Computed values

formula & symmetry & system & method & remark & result \\
\hline
Ta grain-boundary diffusion in fcc Ir along the Σ5 (210)[001] symmetric tilt boundary & - & - & DFT (r2SCAN) & this method missed its lab check & activation energy for diffusion along [001] (including any defect formation energy) 3.03 eV; activation energy for diffusion along [1$\bar{2}$0] (including any defect formation energy) 3.08 eV; minimum activation energy over directions, referenced to bulk diffusion -1.34 eV; E$_a$,gb(min) − E$_a$,bulk + ΔE$_{seg}$ -1.52 eV \\
beta-Si3N4 & P63/m & vanadium (V, which isn't a vacancy) on Si's site, charge -1, spin 1, about Cs symmetry, nucleus: Si with 4 N at 1.68 to 1.74 Å, 3.07 Å from the atom with the most spin & hybrid DFT (HSE06) & the isotropic part lacks core polarization & isotropic part of the ²⁹Si hyperfine tensor -7.46 MHz; axial component b of the ²⁹Si hyperfine tensor (A∥ = a + 2b) -0.78 MHz \\
crystalline GaP (F-43m) containing 6.25 Sn_Ga impurities per hundred Ga sites (1.5×10²¹ cm⁻³) & - & periodic array of neutral dopants, at the undoped r2SCAN lattice, no spin-orbit coupling & TASK on r²SCAN geometries & not checked against measurements; the sampled k-points may miss some valleys & Fermi level position with respect to the conduction band edge (E$_F$ − E$_c$) 0.286 eV \\
hydroxylated (101) face of α-cristobalite SiO$_2$ with 4.9 OH nm⁻² present as single silanols & - & gain peak (mostly the Si-H stretch of SiH2 bonded to N and O) in the infrared difference spectrum (after less before, reacting groups only, field normal to the surface, 20 cm-1 line width) of the step O-SiMe3* + SiH2(NEt2)2 → O-SiH2(NEt2)* + SiMe3(NEt2) (earlier: SiMe3(NMe2) binds at O-H and loses NMe2 as HNMe2), 1.6 nm² cell & r²SCAN+rVV10 & not checked against measurements; the product may have lower forms & increase in infrared intensity per cell (equivalent single line of the same height) 20 km/mol \\
amorphous Si2N2O with 1.7 NH2, 3.4 OH and 3.4 NH per nm² & - & etch step (*NH)2(*O)SiF + HF(g) → (*NH)(*O)SiF2 + *NH2 (HF breaking the Si-N back bond, with a neighbouring group of the surface as the proton's relay), at a site where one Si atom starts bonded to F at 1.59, O at 1.64, N at 1.69, N at 1.71 Å, 1.18 nm² cell & rev-vdW-DF2//r²SCAN+rVV10 & r2SCAN+rVV10 missed its lab check on barriers; its edge-sharing tetrahedra may be unusually reactive; one patch of a glass that a learned potential made; one site of one small amorphous model; the surface is metastable, as it has a lower form & intrinsic activation energy (relative to the adsorbed reactant) 1.25 eV; saddle-point energy relative to the separated reactants 0.35 eV; activation barrier in the reverse direction 1.46 eV; effective barrier, defined as the largest rise from any state to a later state 1.25 eV \\
gaseous SbH2(OSiMe3) & - & name: dihydrido(trimethylsiloxo)antimony & ωB97M-V//ωB97X-D3(BJ) & - & contribution of antimony 5p atomic orbitals to the molecular orbital holding the excess electron in the relaxed anion 74 %; contribution of oxygen 2p atomic orbitals to the molecular orbital holding the excess electron in the relaxed anion 12 %; contribution of hydrogen 1s atomic orbitals to the molecular orbital holding the excess electron in the relaxed anion 6 %; excess-electron orbital RMS radius (optimised anion) 2.0 Å \\
perovskite BaZrO3 with 1 N for O and 1 F for O in 8 formula units & - & lowest arrangement found, stress-free, space group Pmm2, pseudocubic axes a ≤ b ≤ c & r²SCAN+rVV10 & this method missed its lab check; its symmetry isn't settled & soft-mode frequency along the a axis 116 1/cm; soft-mode frequency along the b axis 118 1/cm; soft-mode frequency (E ∥ c) 106 1/cm; soft-mode share of the a-axis lattice permittivity 0.45; soft-mode share of the b-axis lattice permittivity 0.42; Δε$_{soft}$/ε$_{ion}$ along c 0.48 \\
Si2CN4 & Aea2 & Y on Si's site & DD-RSH-CAM & this method missed its lab check & (0/1-) level relative to the valence band maximum 1.71 eV; (0/1-) level's depth below the conduction band minimum 5.74 eV \\
a-InGaZnO (In:Ga:Zn = 3:1:2) & - & O atom (bonded to 3 In and 1 Zn; 3.51 Å from the defect) at an O vacancy (charge +2; the missing O was bonded to 2 In and 1 Zn; nearest metals Zn at 2.2 Å, In at 2.6 Å, In at 2.6 Å, Zn at 2.9 Å and In at 3.1 Å) & DFT (r2SCAN) & not checked against measurements; a learned potential made the glass; without the cell's charged background, about 0.2 eV higher per unit of positive charge; with the core hole its sign may differ & initial-state ΔBE(O 1s) vs. the O mean in the defect-free film 0.25 eV; defect-induced initial-state shift in the O 1s binding energy of the same atom 0.20 eV \\
elementary step acac* + H$_2$O* -> Hacac* + OH* on the Rh(100) surface & - & Hacac: acetylacetone (enol), acac: acetylacetonate & RPBE//rev-vdW-DF2 & - & activation barrier from reactants adsorbed at infinite separation 0.52 eV \\
CuCl(110) surface & - & reaction Cu(NMe3)2* + Cl* → Cu vacancy + CuCl(NMe3)2(g) at a top Cu atom (originally bonded to 3 Cl), 1.60 nm² cell & RPBE//r²SCAN+rVV10 & not checked against measurements; the whole slab distorted, so it may not be the real surface & E$_{des}$(etch product) 0.15 eV \\
glassy Y$_2$O$_3$ & - & one N2 molecule, at one cell's bottleneck, in a ring of 4 Y and 4 O atoms, centred 1.33 Å from the nearest atom of the undisturbed glass, closest contact N to O 2.00 Å, at the transition state & r²SCAN+rVV10 & a learned potential made the glass; bonds of the glass change; the gas is partly an ion, which semilocal DFT favours; a lower path may be missing & sum of the net Bader charges of the molecule's atoms -0.39 e; molecular bond length 1.135 Å; greatest distance moved by any atom of the glass 1.50 Å; glass strain energy 2.19 eV \\
hydroxylated bixbyite In$_2$O$_3$(111) surface with a bridging OH density of 3.4 nm⁻² & - & reaction O-SnBr3* + H2O → O-SnBr2(OH)* + HBr (co-reactant's ligand exchange; following O-H* + SnBr4 → O-SnBr3* + HBr; the grafted Sn is bonded to one O and one OH of the surface), 1.78 nm² cell & r²SCAN+rVV10 & - & R(H-Br) in the transition-state geometry, new bond 1.43 Å; R(Sn-O) in the transition-state geometry, new bond 2.01 Å; TS bond length of the O–H bond that is cleaved 2.31 Å; TS bond length of the Sn–Br bond that is cleaved 4.86 Å; minimum possible magnitude of the imaginary frequency at the saddle point 70 1/cm \\
HfO$_2$(100) & Pca2$_1$ & polar orthorhombic structure, axes b < c < a, 15.7 Å slab, cut between atomic planes 0.17 Å apart, with O outermost on both sides, reconstructed in a cell of 7.13 × 7.13 Å, on one of the slab's two faces, for the O atom 0.05 Å below the outermost atom & DFT (r2SCAN) & may depend on the slab's thickness; not fully relaxed & Bader charge -1.28 e; minimum O-Hf distance 1.98 Å \\
amorphous In-Zn-O with In:Zn = 2:1 & - & 96 O atoms, defect-free, quenched sample 3 & DFT (r2SCAN) & not checked against measurements; a learned potential made the glass & initial-state O 1s XPS shift (std. dev. over atoms) 0.34 eV; minimum minus mean O 1s binding energy in the initial-state approximation -0.97 eV; maximum initial-state O 1s binding-energy shift relative to the mean over these atoms 0.76 eV \\
c-BN & - & magnesium–vacancy defect pair (Mg$_{\mathrm{B}}$–V$_{\mathrm{B}}$), charge -1, spin 1/2, about C1 symmetry, nucleus: Mg with 4 N at 1.86 to 1.97 Å, part of the defect, 2.81 Å from the atom with the most spin & hybrid DFT (HSE06) & the ground state is unsure & e²qQ/h for ²⁵Mg 11.4 MHz; quadrupolar asymmetry parameter η$_Q$ 0.52; local spin population from Voronoi analysis -0.001 electrons \\